[transition-state theory on ωB97M-V//r2SCAN+rVV10] amorphous SiO2 with 4.1 OH per 100 Å² of surface, reaction O-H* + GeH4 → O-GeH3* + H2, 1.45 nm² cell, gas at 10 Pa (remark: r2SCAN+rVV10 missed its lab check on sticking probabilities; one patch of a glass that a learned potential made; the adsorbed and transition states count from slightly different forms of the surface; the slab has a lower form): log10 of the net rate per site in s⁻¹, ignoring competing reactions (150 °C) = -16.3, log10 of the net rate per site in s⁻¹, ignoring competing reactions (250 °C) = -13.0, log10 of the net rate per site in s⁻¹, ignoring competing reactions (350 °C) = -10.7, log10 of the net rate per site in s⁻¹, ignoring competing reactions (450 °C) = -9.0
[transition-state theory on r2SCAN+rVV10] a-Si3N4 with 4.3 NH2/nm² and 4.3 NH/nm², reaction N-H* + Ru(cymene)(chd) → N-Ru(chd)(cymene·H)* (Ru(cymene)(chd) = (1,3-cyclohexadiene)(p-cymene)ruthenium), 1.16 nm² cell, gas at 10 Pa (remark: this method missed its lab check on sticking probabilities; a lower path may exist; crowded by its periodic images; its edge-sharing tetrahedra may be unusually reactive; one patch of a glass that a learned potential made; the product can fall back, so it assumes a further step that takes 1 s; the saddle may be that of another motion; the slab has a lower form; with estimated vibrations): log10 of the net rate per site in s⁻¹, ignoring competing reactions (150 °C) = -19.9, log10 of the net rate per site in s⁻¹, ignoring competing reactions (250 °C) = -19.0, log10 of the net rate per site in s⁻¹, ignoring competing reactions (350 °C) = -18.3, log10 of the net rate per site in s⁻¹, ignoring competing reactions (450 °C) = -17.8
[transition-state theory on optB88-vdW//r2SCAN+rVV10] clean W(110), reaction HfCl4 → HfCl3* + Cl* at a full inhibitor layer of thiophene (bound by thiophene → C4H4S*; 2.7 per nm²), 1.48 nm² cell, gas at 10 Pa (remark: not checked against measurements; from a constrained structure, not a true saddle; the product can fall back, so it assumes a further step that takes 1 s; with estimated vibrations): log10 of the net rate per site in s⁻¹, ignoring competing reactions (150 °C) = -9.1, log10 of the net rate per site in s⁻¹, ignoring competing reactions (250 °C) = -10.0, log10 of the net rate per site in s⁻¹, ignoring competing reactions (350 °C) = -10.6
[transition-state theory on optB88-vdW//r2SCAN+rVV10] bare Ru(0001), reaction Ru(EtCp)2 → C14H17Ru* + H* (by C-H scission; Ru(EtCp)2 = bis(ethylcyclopentadienyl)ruthenium) at a full inhibitor layer of pyridine (bound by pyridine → pyridine*; 2.5 per nm²), 1.57 nm² cell, gas at 10 Pa (remark: not checked against measurements; assumes that the H is carried off; other bonds change too; the inhibitors move aside, over an unknown barrier; with estimated vibrations): log10 of the net rate per site in s⁻¹, ignoring competing reactions (150 °C) = -2.4, log10 of the net rate per site in s⁻¹, ignoring competing reactions (250 °C) = -2.3, log10 of the net rate per site in s⁻¹, ignoring competing reactions (350 °C) = -2.1
[transition-state theory on HSE06-D3(BJ)//r2SCAN+rVV10] amorphous Al2O3 with 7.2 OH per 100 Å² of surface, reaction [C8H17S]* + MoO2Cl2 → Cl* + [C8H17S]MoO2Cl at a full inhibitor layer of 1-octanethiol (bound by OctSH + OH* → C8H17S* + H2O; 4.5 per nm²), 1.11 nm² cell, gas at 10 Pa (remark: not checked against measurements; from a constrained structure, not a true saddle; one patch of a glass that a learned potential made; the slab has a lower form; the top may be a constrained point on the way into the layer; with estimated vibrations): log10 of the net rate per site in s⁻¹, ignoring competing reactions (250 °C) = 0.8, log10 of the net rate per site in s⁻¹, ignoring competing reactions (400 °C) = 0.5, log10 of the net rate per site in s⁻¹, ignoring competing reactions (550 °C) = 0.4